[LAK on r2SCAN geometries] amorphous InGaZnO4 of low density (5.24 g/cm³), O atom (neighbours Ga at 1.88 Å (which has 4 O), Zn at 1.98 Å (4 O), In at 2.24 Å (7 O); 2.75 Å from the defect) at an O vacancy (charge +1; the missing O was bonded to 1 In, 2 Ga and 1 Zn; nearest metals Ga at 1.8 Å, Ga at 1.9 Å, In at 2.7 Å, Zn at 2.9 Å and Zn at 3.7 Å) (remark: not checked against measurements; a learned potential made the glass; this form is never the stable one in HSE06): isotropic ¹⁷O hyperfine coupling = -31.8 MHz, principal ¹⁷O hyperfine value (smallest in size) = -19.8 MHz, principal ¹⁷O hyperfine value (middle in size) = -20.1 MHz, principal ¹⁷O hyperfine value (largest in size) = -55.6 MHz